With DD-r2SCAN + one-dimensional multiphonon theory with HSE06 coupling, we obtain for a N interstitial (N(i)) in wurtzite GaN [No. 186] (net spin 1 μB at charge +2 and 2 μB at charge +1) (remark: from an extrapolated curve; other routes probably dominate; such values missed their lab check badly, and real capture can be far faster) an electron trapping cross-section at 300 K, direct multiphonon mechanism, trap charge +2 before capture of 1e-24 cm².
With HISS + one-dimensional multiphonon theory with HSE06 coupling, we obtain for the C interstitial (C(i)) in wurtzite AlN (net spin 2 μB at charge 0 and 1 μB at charge -1, in a metastable form at charge 0) (remark: the spin is unsure; depends on where the coupling is taken; such values missed their lab check badly, and real capture can be far faster) an electron trapping cross-section at 300 K, direct multiphonon mechanism, trap charge 0 before capture of 3.1e-19 cm².
With DD-r2SCAN + one-dimensional multiphonon theory with HSE06 coupling, we obtain for interstitial W in 4H-SiC [P63mc] (net spin 1 μB at charge +1 and 0 μB at charge 0) (remark: other routes probably dominate; such values missed their lab check badly, and real capture can be far faster) an electron trapping cross-section at 300 K, direct multiphonon mechanism, trap charge +1 before capture of 1.2e-19 cm².
With HISS + one-dimensional multiphonon theory with HSE06 coupling, we obtain for S on Si's site next to interstitial Ni in diamond cubic Si [Fd-3m] (net spin 1 μB at charge +1 and 0 μB at charge 0, in a metastable form at charge +1) (remark: it has rearranged away from the named sites; from an extrapolated curve; other routes probably dominate; such values missed their lab check badly, and real capture can be far faster) an electron trapping cross-section at 300 K, direct multiphonon mechanism, trap charge +1 before capture of 4.2e-16 cm².
With DD-r2SCAN + one-dimensional multiphonon theory with HSE06 coupling, we obtain for Ru replacing Zr (RuZr) in monoclinic O2Zr (net spin 2 μB at charge 0 and 1 μB at charge -1) (remark: from an extrapolated curve; such values missed their lab check badly, and real capture can be far faster) an electron trapping cross-section at 300 K, direct multiphonon mechanism, trap charge 0 before capture of 3.1e-23 cm².
With HSE06 + one-dimensional multiphonon theory, we obtain for C replacing O (CO) in monoclinic HfO2 [No. 14] (on the O site with 3 Hf neighbours at a mean 2.08 Å, net spin 0 μB at charge +4 and 1 μB at charge +3, in a metastable form at charge +4) (remark: it has rearranged away from the named sites; other routes probably dominate; such values missed their lab check badly, and real capture can be far faster) an electron trapping cross-section at 300 K, direct multiphonon mechanism, trap charge +4 before capture of 5.9e-21 cm², an electron trapping cross-section at 150 K, direct multiphonon mechanism, trap charge +4 before capture of 5.5e-22 cm², an electron trapping cross-section at 450 K, direct multiphonon mechanism, trap charge +4 before capture of 7.9e-20 cm², an electron trapping coefficient at 300 K via direct multiphonon emission, trap charge state +4 prior to capture of 5.6e-14 cm³/s and an apparent activation energy for thermally activated electron capture, from σ_n(T) near 300 K, capture at charge +4 of 0.14 eV.
Calculations on Br replacing O (BrO) in low quartz (O2Si) (net spin 0 μB at charge +1 and 1 μB at charge 0) with HSE06 + one-dimensional multiphonon theory (remark: one vibration describes it poorly; such values missed their lab check badly, and real capture can be far faster) yield a direct multiphonon-emission cross section for valence-band hole capture at 300 K, q = 0 of 2.3e-24 cm², a direct multiphonon-emission cross section for valence-band hole capture at 150 K, q = 0 of 1e-24 cm², a direct multiphonon-emission cross section for valence-band hole capture at 450 K, q = 0 of 9.2e-24 cm², a hole capture coefficient C_p at 300 K by direct multiphonon capture, initial charge state 0 of 1.3e-17 cm³/s and an activation energy of the hole capture cross section near 300 K for charge state 0 of 0.06 eV.
With HSE06 + one-dimensional multiphonon theory, we obtain for Cr replacing Ga (CrGa) in indium gallium zinc oxide InGaZnO4 [No. 10] (with its cations ordered, net spin 1 μB at charge +2 and 2 μB at charge +1) (remark: the carrier changes its orbital on the way; other routes probably dominate; such values missed their lab check badly, and real capture can be far faster) an electron trapping cross-section at 300 K, direct multiphonon mechanism, trap charge +2 before capture of 8.2e-21 cm², an electron trapping cross-section at 150 K, direct multiphonon mechanism, trap charge +2 before capture of 1.1e-21 cm², an electron trapping cross-section at 450 K, direct multiphonon mechanism, trap charge +2 before capture of 6e-20 cm², an electron trapping coefficient at 300 K via direct multiphonon emission, trap charge state +2 prior to capture of 1.9e-13 cm³/s, an apparent activation energy for thermally activated electron capture, from σ_n(T) near 300 K, capture at charge +2 of 0.11 eV and a direct multiphonon-emission cross section for valence-band hole capture at 300 K, q = +1 of 4.2e-22 cm².
With r2SCAN + one-dimensional multiphonon theory with HSE06 coupling, we obtain for Pd replacing Al (PdAl) in α-Al2O3 (net spin 0 μB at charge +1 and 1 μB at charge 0) (remark: such values missed their lab check badly, and real capture can be far faster) a direct multiphonon-emission cross section for valence-band hole capture at 300 K, q = 0 of 5.2e-20 cm².
With HISS + one-dimensional multiphonon theory with HSE06 coupling, we obtain for Au on Si's site in β-Si3N4 [P63/m] (net spin 1 μB at charge 0 and 0 μB at charge -1) (remark: the spin is unsure; from an extrapolated curve; near or past the s-wave limit, so it only shows fast capture; depends on where the coupling is taken; such values missed their lab check badly, and real capture can be far faster) a direct multiphonon-emission cross section for valence-band hole capture at 300 K, q = -1 of 5.3e-16 cm².
Calculations on interstitial O in bixbyite In2O3 [Ia-3] (net spin 1 μB at charge -1 and 0 μB at charge -2) with HSE06 + one-dimensional multiphonon theory (remark: one charge is never the lowest (negative U); the host also self-traps holes; from an extrapolated curve; other routes probably dominate; such values missed their lab check badly, and real capture can be far faster) yield a direct multiphonon-emission cross section for valence-band hole capture at 300 K, q = -2 of 1.1e-16 cm², a direct multiphonon-emission cross section for valence-band hole capture at 150 K, q = -2 of 4.3e-17 cm², a direct multiphonon-emission cross section for valence-band hole capture at 450 K, q = -2 of 3.6e-16 cm², a hole capture coefficient C_p at 300 K by direct multiphonon capture, initial charge state -2 of 6e-10 cm³/s and an activation energy of the hole capture cross section near 300 K for charge state -2 of 0.06 eV.
Calculations on a Ga interstitial (Ga(i)) in β-Ga2O3 (net spin 0 μB at charge +3 and 1 μB at charge +2) with r2SCAN + one-dimensional multiphonon theory with HSE06 coupling (remark: one charge is never the lowest (negative U); from an extrapolated curve; near or past the s-wave limit, so it only shows fast capture; such values missed their lab check badly, and real capture can be far faster) yield an electron trapping cross-section at 300 K, direct multiphonon mechanism, trap charge +3 before capture of 1.2e-13 cm².